Simulation summary

r²SCAN gives tetragonal O5Ra3TeYb2 (P4/mmm, no. 123) an Yb 5d orbital occupancy per atom of 1.5, a centre of gravity of the occupied Yb 5d states with respect to the top of the valence band of -3.47 eV, an Yb 4f orbital occupancy per atom of 13.1, a centre of gravity of the occupied Yb 4f states with respect to the top of the valence band of -1.98 eV, an O 2p orbital occupancy per atom of 5.1 and a centre of gravity of the occupied O 2p states with respect to the top of the valence band of -2.61 eV. r²SCAN predicts that K2AmTeO6 (Fm-3m) has a K 3p orbital occupancy per atom of 6.0, a centre of gravity of the occupied K 3p states with respect to the top of the valence band of -11.88 eV, an Am 6d orbital occupancy per atom of 1.5, a centre of gravity of the occupied Am 6d states with respect to the top of the valence band of -3.43 eV, an Am 5f orbital occupancy per atom of 5.9 and a centre of gravity of the occupied Am 5f states with respect to the top of the valence band of -1.28 eV.